Computed values

formula & symmetry & case & theory & result \\
\hline
CoCu6Al7 & P2/m & - & r²SCAN & average DOS within approximately ±0.4 eV of the Fermi level 0.236 states/eV per atom \\
Zr8In4Zn3Ga & I4/mmm & - & r²SCAN & average DOS within approximately ±0.4 eV of the Fermi level 0.680 states/eV per atom \\
InSnBi & Pnma & ε_biax = +1% in the (010) plane & AM05 & average DOS within approximately ±0.4 eV of the Fermi level 0.543 states/eV per atom \\
Ta2IrNi8 & C2/m & ε_biax = -0.75% in the (001) plane & r²SCAN+rVV10 & average DOS within approximately ±0.4 eV of the Fermi level 0.971 states/eV per atom \\
Mn3ZnC2 & P63/mmc & without spin polarization & HSE & average DOS within approximately ±0.4 eV of the Fermi level 0.525 states/eV per atom; ΔE vs. FM start 1574 meV per Mn atom \\
IrRhCoCu & P3m1 & parallel magnetic moments & GGA-PBEsol & average DOS within approximately ±0.4 eV of the Fermi level 1.064 states/eV per atom; spin polarization ratio near the Fermi energy 3.90 %; max. atomic spin moment ms 1.766 Bohr magnetons \\
CoRu & P-3m1 & lattice fixed to that of CoFe & GGA-PBEsol & average DOS within approximately ±0.4 eV of the Fermi level 1.504 states/eV per atom; spin polarization ratio near the Fermi energy -29.51 %; max. atomic spin moment ms 1.026 Bohr magnetons \\
IrCo5Ni & Cmcm & - & GGA-PBEsol & average DOS within approximately ±0.4 eV of the Fermi level 1.268 states/eV per atom; spin polarization ratio near the Fermi energy -33.68 %; max. atomic spin moment ms 1.668 Bohr magnetons; energy per atom referenced to the I4mm atomic arrangement -23.95 meV per atom \\